Computed values

DFT-r2SCAN run on Sr2As2O2Te3 [C2/m] finished: average distance between Te and its 2 nearest neighbours = 2.927 Å